First-principles data

[r²SCAN] amorphous Ga-Zn-O with Ga:Zn = 2:1, H atom (of a hydroxyl; nearest O at 1.008 and 1.56 Å; its O has Ga at 1.92 Å (which has 4 O), Zn at 2.05 Å (3 O), Zn at 2.28 Å (5 O)) at interstitial H (charge -1; as a hydroxyl; nearest metals Ga at 2.3 Å, Zn at 2.4 Å, Ga at 2.5 Å, Ga at 2.5 Å and Zn at 2.7 Å) (remark: such values missed their lab check, which had only other elements; a learned potential made the glass; metals trap two of the electrons; includes a lasting rearrangement of the glass): quadrupole coupling C_Q of ²H = 0.170 MHz, field-gradient asymmetry η = 0.12
[LAK on r2SCAN geometries] Li-doped ZnSe (F-43m, 6.9×10²⁰ cm⁻³, 3.12% of Zn sites substituted), without spin-orbit coupling, periodic arrangement of neutral dopant atoms, undoped bulk r2SCAN cell dimensions (remark: not checked against measurements): band velocity relative to the undoped band's (corrected for the array's band folding, at the Fermi surface) = 0.97, spectral weight kept by the unfolded band (at the Fermi surface) = 97 %, share of the band on Li (at the Fermi surface) = 0.5 %, share of the band on the replaced atom before doping (at the Fermi surface) = 0.7 %
[r²SCAN] Nb2N [P-31m], O trapped at a vacancy of N, the lowest of the inequivalent N sites, O next to 6 Nb (remark: rough, from a coarse k-mesh): relaxation volume = 0.2 Å³
[r2SCAN+rVV10//rev-vdW-DF2] CH3OH* → CH3O* + H* on acac-precovered Rh(111) (1.3 acac/nm²), 1.57 nm² cell, acac: acetylacetonate (remark: not checked against measurements; the slab's lower magnetic state isn't used): reaction energy (each species adsorbed separately) = -0.12 eV
[r²SCAN] wurtzite ZnO [P63mc], Mo on Zn's site, charge +3, 1 unpaired electron: displacement of Mo from the lattice site = 0.27 Å
[GGA-PBEsol] ZB InAs, cadmium incorporated on the indium sublattice (CdIn), charge state -1: distance from Cd to As (the 4 nearest As) = 2.62 Å
[r²SCAN] argon at the Σ13 (510)[001] symmetric tilt boundary of body-centered cubic Mo, areal solute density 1/0.76 nm⁻² (remark: only its sign was checked against measurements): Rice-Wang change in the work of separation per solute atom (negative if embrittling) (solute left where the cleavage finds it) = -5.88 eV, change in the work of separation per area (solute left where the cleavage finds it) = -1.24 J/m²
[r²SCAN] TiN (100) (bare starting surface, added fluorine coverage 2.8 nm⁻²), recoil ejection of TiF from the surface, TiF launched as a whole along the outward normal, its Ti having 5 bonds to surface N and lying 1.82 Å below the outermost atom, 0.71 nm² surface cell, T = 0 K: mean length of its Ti-N bonds to the surface (before the kick) = 2.17 Å, Ti-F bond length within the group (before the kick) = 1.82 Å, total Bader charge of the group (before the kick) = 1.34 e, Bader charge of the kicked Ti (before the kick) = 2.01 e, mean Bader charge of the N bonded to it (before the kick) = -1.69 e
[r²SCAN] amorphous In-Zn-O with In:Zn = 5:1, In atom (bonded to 5 O; to 6 O without the defect; 2.48 Å from the defect) at an O vacancy holding two H (charge +2; as one H on metal and a hydroxyl; the missing O was bonded to 2 In and 1 Zn; nearest metals Zn at 1.8 Å, In at 2.2 Å, In at 2.5 Å, In at 3.4 Å and In at 3.4 Å) (remark: not checked against measurements; a learned potential made the glass; without the cell's charged background, about 0.2 eV higher per unit of positive charge; with the core hole its sign may differ): initial-state In 1s binding-energy shift (relative to its element's mean in the defect-free film) = 0.48 eV, initial-state In 1s binding-energy shift (relative to the same atom without the defect) = 0.51 eV
[optB88-vdW//rev-vdW-DF2] Ta(CH3)2(NH)Cl2* → Ta(CH3)2NCl2* + H* on the N-terminated ε-TaN(10-11) surface (remark: the same calculation in rev-vdW-DF2 missed its lab check; the barrier may be far too high, as the path may not begin at the reactant's lowest pose): activation barrier from the adsorbed reactant = 0.95 eV
[LAK on r2SCAN geometries] amorphous In-Zn-O with In:Zn = 1:3, Zn atom (with a share of the trapped electrons; neighbours O at 1.91, 1.99 and 1.99 Å; nearest metal In at 2.62 Å; 4.74 Å from the defect) at interstitial H (charge -1; as a hydroxyl; nearest metals Zn at 2.3 Å, Zn at 2.5 Å, Zn at 2.7 Å, In at 2.7 Å and In at 2.7 Å) (remark: such values missed their lab check; a learned potential made the glass; it may ionize in a larger cell; metals trap two of the electrons, and in HSE06 such forms are almost never as stable as charge +1; the sign means little, as η is near 1): quadrupole coupling C_Q of ⁶⁷Zn = 20.5 MHz, field-gradient asymmetry η = 0.89
[GGA-PBEsol] a 3-atom Ir cluster on fluorinated α-Al2O3(0001), with 15.3 bridging F per nm², lowest form found, unreacted with the surface (remark: the same calculation in r2SCAN+rVV10 missed its lab check): binding energy per atom against isolated adatoms (positive if bound) = 3.38 eV, energy to detach one atom as an isolated adatom = 4.67 eV, energy per atom relative to the bulk metal = 4.94 eV, binding energy per atom against free atoms (positive if bound) = 3.43 eV
[r2SCAN+rVV10] adsorbate-free GaN(11-20), neutral Y atom on Ga's site, slab model with a 1.14 nm² lateral cell (remark: this method missed its lab check): segregation energy from the fifth atomic layer to the top atomic layer (negative if favourable) = -1.75 eV, segregation energy from the fifth atomic layer to the second atomic layer (negative if favourable) = -0.27 eV, segregation energy from the fifth atomic layer to the third atomic layer (negative if favourable) = -0.15 eV, segregation energy from the fifth atomic layer to the fourth atomic layer (negative if favourable) = 0.05 eV
[one-shot HSE06 on r2SCAN+rVV10 orbitals and geometries] unsupported (101) nanosheet comprising 6 cationic layers of t-ZrO2 (P42/nmc), indices referred to a 3.6 × 3.6 × 5.2 Å cell, clean surfaces, 1 Be substituting for Zr and 1 O vacancy per 45 Å² surface cell, dopants in the second cation layer from the surface (remark: not checked against measurements; the doped film is only metastable; the k-mesh can miss a band edge): ionisation energy (face near the dopants) = 6.98 eV, ionisation energy (far face) = 7.90 eV, electron affinity (face near the dopants) = 1.52 eV, electron affinity (far face) = 2.44 eV, calculated band gap (counting any surface states) = 5.5 eV
[HSE06 on r2SCAN+rVV10 geometries] co-substituted orthorhombic ZrO2 (space group Pbcn, No. 60) with 6.25% Y occupancy of the cation sites and 3.12% Cl occupancy of the anion sites, cell and ions relaxed to zero stress, single Zr30Y2O62Cl2 SQS cell (remark: not checked against measurements): highest filled level relative to the polar Pca21 phase's (aligned at the anions) = -0.24 eV, lowest empty level relative to the polar Pca21 phase's (aligned at the anions) = 0.14 eV
[r²SCAN] amorphous multicomponent oxide with In, Ga and Zn cations in a mole ratio of 1:3:2, Zn atom (bonded to 4 O; 3.09 Å from the defect) at an O vacancy holding one H (charge -1; as H on metal; the missing O was bonded to 2 Ga and 2 Zn; nearest metals Ga at 1.8 Å, Zn at 2.2 Å, Ga at 2.4 Å, Zn at 3.3 Å and Ga at 3.6 Å) (remark: not checked against measurements; a learned potential made the glass; metals trap two of the electrons, and in HSE06 such forms are almost never as stable as charge +1; without the cell's charged background, about 0.2 eV higher per unit of positive charge; with the core hole its sign may differ): initial-state Zn 1s binding-energy shift (relative to its element's mean in the defect-free film) = 0.23 eV, initial-state Zn 1s binding-energy shift (relative to the same atom without the defect) = 0.04 eV
[HSE06 ΔSCF on r2SCAN geometries] ZrHfO4 [Pc], yttrium-yttrium pair (YZr–YZr), polar orthorhombic phase, Hf and Zr in alternate (001) planes, charge 0, atom: Y with 8 O at 2.11 to 2.91 Å, part of the defect (remark: such values missed their lab check, which had only other elements): core-level Y 3d binding-energy shift (relative to Y on Hf's site at charge -1) = 0.30 eV
[rev-vdW-DF2] p(2×2) buckled-dimer reconstruction of clean Ge(100), band of the C-C stretch of CH3 bonded to C (mixed with the N-C stretch of CH2 bonded to C and N; the 3rd highest in wavenumber of 3 such; one mode per cell) at the reacting site after the step Hf(NEtMe)4 → Hf(NEtMe)3* + NEtMe*, computational cell 1.3 nm² in area (remark: not checked against measurements; the product may have lower forms): infrared intensity (per cell, field normal to the surface) = 2.8 km/mol
[HSE06 ΔSCF on r2SCAN geometries] wurtzite GaN [P63mc], Li on Ga's site next to interstitial F, charge -1, atom: Li with 1 F at 1.75 Å, 3 N at 1.95 to 2.03 Å and 3 Ga at 2.66 to 2.72 Å, part of the defect (remark: such values missed their lab check, which had only other elements): core-level Li 1s binding-energy shift (relative to Li on Ga's site at charge -2) = 0.89 eV
[HSE06] 4H-SiC, titanium-beryllium pair (TiSi–BeSi), 4H polytype, charge -1, spin 1/2, on the hexagonal site of Si and the quasi-cubic site of Si, about C1 symmetry, nucleus: Be with 3 C at 1.82 to 1.84 Å, part of the defect, 2.25 Å from the atom with the most spin: net p spin on the atom (in its PAW sphere) = 0.021 electrons
[r²SCAN] nitrogen on the oxygen site with added hydrogen near the interface of a-Al2O3 on a-InGaZnO4, within non-crystalline InGaZnO4, 2.7 Å from interface no. 2 (remark: one site in one model; the defect moves or rebonds away from this site; an unsure charge correction; the passivant doesn't stay bonded at the defect; a nearby site is lower; a lower state of another sort isn't counted; includes a wider rearrangement of the stack; not checked against measurements): binding energy (positive if bound) relative to interstitial H 4.7 Å into the amorphous InGaZnO4 (Fermi level at the VBM of amorphous InGaZnO4) = -0.86 eV
[TASK] C dangling bond (backed by three C, a C on a Si site of the top layer) with added SH near the interface of SiO2 on the polar faces of 4H-SiC (model 4), 1.1 Å into the 4H-SiC from its (0001) silicon-face interface with SiO2 (interface 1) (remark: one site in one model; one charge is only metastable; a lower structure may be missing; its depth differs with its charge; the same calculation in HSE06 missed its lab check): transition level above valence band of 4H-SiC (+1/0) = -0.45 eV
[GGA-PBEsol] hydroxylated (-111) face of monoclinic-phase HfO2 with singly coordinated OH at 2.3 nm⁻² and bridging OH at 2.3 nm⁻², band of the O-H stretch of OH bonded to Mo (one mode per cell) at the reacting site after the step O-MoO2Cl* + H2O → O-MoO2(OH)* + HCl (earlier: MoO2Cl2 binds at O-H and loses Cl as HCl), computational cell 1.3 nm² in area (remark: such values missed their lab check in r2SCAN+rVV10; the product may have lower forms): harmonic wavenumber = 3706 cm-1
[optB88-vdW//rev-vdW-DF2] fragmentation of adsorbed Ni(CO)4 into Ni(CO)3 and CO adspecies on Al-terminated NiAl(100) (remark: the same calculation in rev-vdW-DF2 missed its lab check; it probably has a faster way to split; no saddle, as the path falls straight to the products): energy of the proposed path's top above the adsorbed reactant = 0.00 eV, energy of the proposed path's top relative to the gas-phase reactant = -2.21 eV